First-principles data

Task: estimate the r²SCAN+rVV10 result for AuSbO4 [Cmmm].
Answer: heat of formation -0.88 eV per atom